DFT results

- Mg3S2Se in R3: DFT (PBEsol) E_f -1.3 eV/atom